According to r2SCAN meta-GGA, In2Ga7Sn in Cmmm has a CIELAB lightness of 93, an a* of 0.00, a b* of -1 and a C* value in CIELAB color space of 1.

At the r2SCAN meta-GGA level, Hf$_{4}$GeSiC$_{2}$ in P$\bar{6}$m2 shows a CIELAB lightness of 76, an a* of -1, a b* of -1 and a C* value in CIELAB color space of 1.

According to r2SCAN meta-GGA, ScIrB4 in Pbam has a CIELAB lightness of 70, an a* of 2, a b* of -3 and a C* value in CIELAB color space of 3.

According to r2SCAN meta-GGA, BaPdPtIn$_{5}$ in Imm2 has a CIELAB lightness of 84, an a* of -1, a b* of 6 and a C* value in CIELAB color space of 6.